Calculated properties

formula	system	theory	remark	initial-state Se 3d binding-energy shift from the perfect crystal (one atom 4.7 Å from the defect's centre) [eV]	initial-state Zn 2p binding-energy shift from the perfect crystal (mean over 3 atoms 4.7 Å from the defect's centre) [eV]
zincblende ZnSe	H at an interstitial site (H_i), net charge -1 e	r2SCAN meta-GGA	such values missed their lab check, which had only other elements	-0.64	-0.31